r²SCAN run on NbSi8VW2 (No. 123) finished: calculated electronic band gap = 0.00 eV
HSE06 run on ordered NaAl0.5Ga0.5S2 (No. 121), lattice fixed to that of Na2AlGaSe4 finished: calculated electronic band gap = 3.40 eV
LDA run on FeNi2Ta (No. 139) finished: calculated electronic band gap = 0.00 eV
TASK run on ordered Sc0.5Ga0.5N (No. 8), uniaxially strained by +2% along [010], zero transverse strain finished: calculated electronic band gap = 2.89 eV